Compound & Symmetry & Functional & Inelastic lifetime τ of 2 eV electrons in the G0W0 approximation [fs] & Inelastic mean free path of electrons at 2 eV from one-shot GW [nm] & Inelastic mean free path of electrons at 5 eV from one-shot GW [nm] & Inelastic lifetime τ of 2 eV holes in the G0W0 approximation [fs] & Hole λ_inel (2 eV, G₀W₀) [nm] \\
\hline
Mo6Nb & R-3m, no. 166 & G0W0@r2SCAN & 13.3 & 5.3 & 1.3 & 13.6 & 5.9 \\
LiSbZr & P4/nmm, no. 129 & G0W0@r2SCAN & 4.6 & 1.7 & 0.8 & 9.4 & 3.9 \\
Pd2Ti3 & P4/mmm, no. 123 & G0W0@r2SCAN & 2.94 & 0.7 & 0.4 & 3.5 & 1.7 \\
Y4GeTe3 & Cmmm & G0W0@r2SCAN & 4.6 & 1.6 & 0.7 & 6.8 & 1.62 \\
BMg2 & P-3m1, no. 164 & G0W0@r2SCAN & 7.7 & 8.4 & 1.9 & 6.7 & 6.1 \\
CuGeSr & P-6m2, no. 187 & G0W0@r2SCAN & 5.2 & 3.19 & 1.3 & 3.2 & 2.0 \\
Co5Ta & Cmmm, no. 65 & G0W0@r2SCAN & 3.9 & 1.0 & 1.0 & 4.3 & 0.8 \\
Ti3Re & Fm-3m & G0W0@r2SCAN & 6.03 & 2.8 & 0.6 & 4.0 & 1.0 \\